With PET-OMat-S (machine-learned potential), we obtain for the (001) surface plane of Ge1 Sb1 (Fm$\bar{3}$m, no. 225) (11.4 Å film) a γ$_{surf}$ of 0.25 J m-2.
Calculations on the (10$\bar{1}$0) surface plane of N6 Nb1 Ta5 (P$\bar{6}$2m, no. 189) (4.5 Å film) with PET-OMat-S (machine-learned potential) yield a γ$_{surf}$ of 2.78 J m-2.
With DFT-PBE, we obtain for the (010) surface of Al3P2As (Imm2) (5.9 Å film) a γ$_{surf}$ of 0.93 J m-2.
Calculations on the (100) surface plane of As1 Ca1 Fe2 P1 (I4mm, no. 107) (7.8 Å film) with DFT (LDA) (remark: doubtful: it includes the strain energy of another functional's geometry) yield a γ$_{surf}$ of 2.01 J m-2.
With PET-MAD-S 1.6 (machine-learned potential), we obtain for the (100) surface plane of C1 Ge1 Si2 (P$\bar{4}$m2, no. 115) (8.7 Å film) a γ$_{surf}$ of 1.11 J m-2.
Calculations on the (11$\bar{2}$0) surface plane of Ag1 Sb1 Se1 Te1 (P3m1, no. 156) (6.4 Å film) with MACE-MPA-0 (machine-learned potential) yield a γ$_{surf}$ of 0.19 J m-2.
With MACE-MPA-0 (machine-learned potential), we obtain for the (010) surface plane of Ge1 Pb3 Sn2 (Imm2, no. 44) (13.9 Å film) a γ$_{surf}$ of 0.39 J m-2.
Calculations on the (010) surface plane of Ge2 Ni1 Pt1 (P2$_1$/m, no. 11) (7.2 Å film) with DFT-PBE (remark: doubtful: it includes the strain energy of another functional's geometry) yield a γ$_{surf}$ of 1.28 J m-2.
With DFT (LDA), we obtain for the (100) surface plane of Al9 Nb2 Ti1 (C2/m, no. 12) (13.6 Å film) a γ$_{surf}$ of 1.92 J m-2.
With MEAM (force field), we obtain for the (10-10) surface of PtFe (R-3m) (5.5 Å film) a γ$_{surf}$ of 2.52 J m-2.
With DFT-PBEsol, we obtain for the (10$\bar{1}$0) surface plane of Ge1 Li1 Tl1 (P6$_3$mc, no. 186) (15.6 Å film) a γ$_{surf}$ of 0.51 J m-2.
With CHGNet 0.3.0 (machine-learned potential), we obtain for the (100) surface plane of tetragonal rutile VO$_2$ (9.1 Å film) a γ$_{surf}$ of 0.48 J m-2.
Calculations on the (001) surface of pyrite-type PtP2 (Pa-3) (5.7 Å film) with DFT (LDA) (remark: doubtful: it includes the strain energy of another functional's geometry) yield a γ$_{surf}$ of 1.64 J m-2.
Calculations on the (001) surface of Sb3N5 (Cmcm) (10.4 Å film) with DFT-PBEsol yield a γ$_{surf}$ of 1.68 J m-2.
Experimentally, In (I4/mmm) has a mean surface energy of 0.63 J/m² (generally measured just below melting point). With DFT (LDA), we obtain for the (100) surface plane of In (I4/mmm, no. 139) (3.8 Å film) a γ$_{surf}$ of 0.63 J m-2.
Calculations on the (10-10) surface of HfNi2Sb (P63/mmc) (10.8 Å film) with DFT-PBEsol yield a γ$_{surf}$ of 2.30 J m-2.
Calculations on the (001) surface plane of molybdomenite (PbSeO$_3$) (19.2 Å film) with DFT-PBE (remark: doubtful: the cells may differ in a second way, such as a distortion that only some of them made, so their differences needn't come from the stated change) yield a γ$_{surf}$ of 0.08 J m-2.
Calculations on the (11-20) surface of In2Ga2AlAs5 (R3m) (4.1 Å film) with DFT-r2SCAN (remark: doubtful: it includes the strain energy of another functional's geometry) yield a γ$_{surf}$ of 0.51 J m-2.
Calculations on the (110) surface plane of Al6 Co1 (Immm, no. 71) (11.3 Å film) with DFT (LDA) (remark: doubtful: it includes the strain energy of another functional's geometry) yield a γ$_{surf}$ of 1.24 J m-2.
Calculations on the (001) surface of Sr2CuO4 (I4/mmm) (18.6 Å film) with DFT-PBE yield a γ$_{surf}$ of 0.51 J m-2.
With RPBE, we obtain for the (110) surface plane of ordered Hf$_{0.5}$Zr$_{0.5}$O$_2$ (I4$_1$/a, no. 88) (5.4 Å film) (remark: doubtful: it includes the strain energy of another functional's geometry) a γ$_{surf}$ of 1.30 J m-2.
Calculations on the (100) surface plane of ThCr2Si2-type BaFe$_2$As$_2$ (7.9 Å film) with MACE-MPA-0 (machine-learned potential) yield a γ$_{surf}$ of 0.93 J m-2.
Calculations on the (100) surface plane of Al4 Cu1 Ru1 (I422, no. 97) (11.9 Å film) with PET-MAD-S 1.6 (machine-learned potential) yield a γ$_{surf}$ of 2.00 J m-2.
With DFT-PBEsol, we obtain for the (11$\bar{2}$0) surface plane of alpha-LiAlO$_2$ (7.1 Å film) (remark: doubtful: it includes the strain energy of another functional's geometry) a γ$_{surf}$ of 2.20 J m-2.